According to transition-state theory on optB88-vdW//r²SCAN+rVV10 (no better than guessing on published processes), the initial uptake of isopropoxodimethylaluminium after the inhibitor butanethiol (100 Pa; a full layer wherever it stays) on bare Cu(111) surface relative to amorphous SiO₂ with 4.1 OH nm⁻² (under 10 Pa of precursor) (remark: r2SCAN+rVV10 missed its lab check on sticking probabilities; first steps on ideal surfaces, not a film's selectivity; one patch of a glass that a learned potential made; the reference surface relaxed to a lower form; the slab has a lower form; this approach missed its lab check on selectivity; uptake on Cu(111) is rough; uptake on SiO2 may be too high) has a log10 of the uptake rate on Cu(111) over that on SiO2 (150 °C) of -33.7 and a log10 of the uptake rate on Cu(111) over that on SiO2 (250 °C) of -28.4.